First-principles data

hydroxylated bixbyite In$_2$O$_3$(111) with 3.4 bridging OH per nm², etch step *In + *OH + HCl(g) + H2O(g) → *In-Cl + H2O(g) + H2O(g) (HCl turning OH into H2O, with H2O as the proton's relay), periodic slab with a lateral area of 1.78 nm² by r²SCAN+rVV10 => zero-point contribution to the pre-reaction co-adsorption energy of the two molecules 0.17 eV, ZPE(separated products) − ZPE(separated reactants) 0.07 eV
Ru (P6$_3$/mmc, No. 194), Si atom adsorption on the (0001) surface, Si in a mid-terrace hcp site, bound to 3 terrace Ru atoms, one Si per 8.1 Å of step, close-packed A step (square microfacet), unreconstructed vicinal (01$\bar{1}$9) surface, alternating A and B steps, mean terrace width 10.5 Å by DFT-PBEsol => vertical distance above the unrelaxed terrace plane 1.65 Å, d$_{min}$(Si-Ru) 2.35 Å